Calculated properties

formula; case; functional; remark; nuclear quadrupole coupling constant C_Q of ¹⁷O [MHz]
amorphous InGaZnO4 with a low mass density of 4.75 g cm⁻³; "O atom (bonded to 1 In, 1 Ga and 2 Zn; 3.04 Å from the defect) at an O vacancy holding two H (charge +2; as one H on metal and a hydroxyl; the missing O was bonded to 2 In and 1 Ga; nearest metals Ga at 1.7 Å, In at 2.0 Å, In at 2.3 Å, In at 3.6 Å and Zn at 4.6 Å)"; LAK on r2SCAN geometries; "such values missed their lab check; a learned potential made the glass"; -2.80